DFT results

vdW-DF2 run on PbSnSeTe (space group P2/m) finished: atomic volume = 36.0 Å³ per atom
MACE-MPA-0 (machine-learned potential) run on antiperovskite Ba3SnO (space group Pm-3m), +1.5% uniaxial strain along [001] (remark: without LO-TO splitting) finished: top zone-centre optical mode = 134 cm-1
DFT (r2SCAN) run on MgZn4Se4Te (space group Imm2), -3.6% biaxial strain in the (001) plane finished: electron band mass = 0.14 mₑ
r²SCAN+D3(BJ) run on TaCoTe2 (space group P21/c), at 1.5 GPa finished: D(E) averaged from about 0.4 eV below to about 0.4 eV above E_F = 0.662 states/eV per atom
AM05 run on Zr2TiPd2Si3 (space group Cmc21) finished: D(E) averaged from about 0.4 eV below to about 0.4 eV above E_F = 0.513 states/eV per atom
DFT (r2SCAN) run on Na2Li2MgZnTe4 (space group Cm), +3.6% uniaxial strain along [010] finished: electron band mass = 0.20 mₑ
DFT (r2SCAN) run on BaHfAsPO8 (space group Cm), +0.8% biaxial strain in the (100) plane finished: energy difference ΔE with respect to the unstrained lattice = 0.779 meV/atom, average in-plane normal stress (+ tensile, − compressive) = 1.289 GPa
PBEsol0 run on Be2ZnSe3 (space group Cc) finished: calculated min. direct gap = 4.413 eV